Simulation summary

crystal  symmetry  case  functional  E_strained − E_unstrained [meV/atom]  mean in-plane stress σ∥ (positive = tensile) [GPa]
delta′-NbN  P63/mmc  +1% biaxial strain in the (11-20) plane  PET-OMat-S (machine-learned potential)  4.088  6.004
IrPtSn4  P4/mmm  +0.8% (001) biaxial strain  r2SCAN+SOC  0.971  1.096